Calculated properties

crystal & space group & case & method & remark & E$_a$(H$_2$* dissociation, r2SCAN) [eV] & r²SCAN transition state energy for dissociative chemisorption of H$_2$ [eV] \\
\hline
Ca$_3$PdGe$_3$ & Cmcm & (021)-oriented surface & r²SCAN & on (021), next to Pd & 0.07 & -0.08 \\